Pb1 Si1 Te2 (Pm) by HSE06 hybrid DFT (remark: without spin-orbit coupling) -> computed energy band gap 0.50 eV
Sc4Sb3S (Cmmm) by r2SCAN meta-GGA -> cell volume per atom 23.5 Å³/atom
Sb2 Sn1 Te3 (P-3m1) by Meep, on r2SCAN+rVV10 -> WGP extinction ratio at 193 nm 11.5 dB, transmission of the wire grid at 193 nm 24 %
Li1 Lu1 Te2 (P3m1), temperature: 300 by HSE06 hybrid DFT -> lattice thermal conductivity (LTC) along the highest-LTC direction, HSE06-BTE, 300 K 4.79 W/m·K, isotopically pure mean κL at 300 K (HSE06, BTE) 4.17 W/m·K, relative contribution of four-phonon processes to the scattering of heat-carrying modes at 300 K, from the Boltzmann transport equation with HSE06 11.7 %, MFP below which phonons contribute 50% of κ_lat at 300 K (HSE06, BTE) 57.8 nm, lattice contribution to the a-axis thermal conductivity at 300 K (HSE06 + BTE) 4.79 W/m·K, b-axis lattice thermal conductivity at 300 K (HSE06, phonon BTE) 4.79 W/m·K
ordered ZnSe0.25S0.75 (R3m) by strained cells' levels (r2SCAN, without spin-orbit coupling) -> electron deformation potential 6.5 eV
InGaO2 (R-3m) by HSE06 hybrid DFT -> magnetic moment per atom 0.00 Bohr magnetons per atom
Bi2(SeO3)2(SeO4) (C2/c) by r2SCANh -> magnetic moment per atom 0.00 Bohr magnetons per atom
Fe8 In2 Si1 (C2/m) by r2SCAN+DMFT at 600 K with a fixed double counting, paramagnetic, with an assumed rate for phonons -> DMFT resistivity at 600 K 142 μΩ·cm
Gd5 O12 Ru2 (C2/m) by r2SCAN meta-GGA -> shear modulus G 69 GPa, elastic modulus (E) 182 GPa
Cr1 Mo1 O7 V1 (P-1) by Boltzmann equation in r2SCAN+U (remark: without scattering by spins) -> r2SCAN+U Boltzmann-transport phonon thermal conductivity anisotropy factor (highest/lowest direction) at T = 300 K 1.51, r2SCAN+U BTE phonon thermal conductivity κph in the direction of poorest heat conduction at 300 K 2.06 W/m·K, isotropically averaged lattice contribution to the thermal conductivity at 300 K (DFT+U, r2SCAN functional) 2.48 W/m·K
Ca1 Cd2 O3 (Cmcm) by DD-r2SCANH with spin-orbit coupling -> computed energy band gap 2.71 eV
BeGeP2 (I-42d) by r2SCAN meta-GGA -> crystallographic density Dx 3.41 g/cm3, signed distance to the hull of all other phases (positive above) -39 meV/atom
N2 Na1 Ta1 (Fd-3m) by HSE06 hybrid DFT -> computed min. direct gap 0.95 eV
pyrite-type CdSe2 (Pa-3) by r2SCAN+rVV10 -> crystallographic density Dx 6.14 g/cm3, signed distance to the hull of all other phases (positive above) 18 meV/atom, crystal binding energy relative to isolated atoms 2.71 eV atom⁻¹
Rb2CuBr5 (I4mm) by HSE06 hybrid DFT -> computed min. direct gap 0.97 eV
(112) Fe8 In2 Sn1 surface (C2/m) by r2SCAN meta-GGA -> E_vac − EF 4.53 eV